DFT results

| Formula | Space group | Case | lab value | Theory | Remark | Result |
|---|---|---|---|---|---|---|
| HfTe2 | P-3m1, trigonal | - | - | PBE+D3(BJ) | - | density of states within about 0.2 eV of the Fermi level 0.298 states/eV per atom; mean Fermi velocity 5.129 10⁵ m/s |
| tetrataenite (FeNi) | - | - | Fe0.5Ni0.5 (alloy, Fm-3m): ordered moment 2.54 μB (single crystal, for Fe, 300 K, disordered, neutron scattering) | DFT-PBE | - | density of states within about 0.2 eV of the Fermi level 0.613 states/eV per atom; mean Fermi velocity 4.588 10⁵ m/s; spin polarisation near the Fermi level -32.36 %; largest spin moment on one atom 2.589 μB |
| NbMoN2Br2 | P-6m2 | - | - | optB88-vdW | - | density of states within about 0.2 eV of the Fermi level 0.846 states/eV per atom |
| InScAlN3 | P3m1, trigonal | - | - | DFT-PBEsol | - | hole mass (harmonic mean over directions) 0.684 m_e |
| FeNiB2 | Amm2 | -1.2% biaxial strain in the (001) plane | - | DFT-PBE | - | volume 7.9 Å³/atom |
| zinc-blende CdSe | F-43m, cubic | -0.5% uniaxial strain along [110] | unstrained CdSe (sphalerite, F-43m): band gap 1.7 eV (300 K, direct) | PBE0 | - | calculated band gap 2.03 eV |
| rock-salt SnSb | Fm-3m | -2% uniaxial strain along [111] | - | DFT-PBE | doubtful | uniaxial stress, positive in tension -0.759 GPa |
| O3-NaCoO2 | R-3m, rhombohedral | at 15 GPa | - | SCAN | - | hole mass (harmonic mean over directions) 3.638 m_e |